Calculated properties

* hydrogenated amorphous silicon carbide (SiC:H) with 42% H (modelled as Si40C44H60), reaction Si-H + NH3 → Si-NH2 + H2 of one molecule with one Si-H bond, at one 1.5 Å bond picked for a low transition state, with the attacked Si bonded to 1 H and 3 C, and the leaving H to 1 Si, in the product: r²SCAN+rVV10 (remark: the glass is a bond-switching model) Si(attacked)–N(molecule) distance 1.74 Å
* organosilicate glass (SiCOH) with one methyl group to three Si (modelled as Si30C10O55H30), reaction Si-CH3 + NH3 → Si-NH2 + CH4 of one molecule with one Si-CH3 bond, at one 1.83 Å bond picked as typical, with the attacked Si bonded to 3 O and 1 C, and the leaving C to 3 H and 1 Si at angles of 108°, 112° and 113° to the bond, in the product: r²SCAN+rVV10 (remark: the glass is a bond-switching model) Si(attacked)–N(molecule) distance 1.69 Å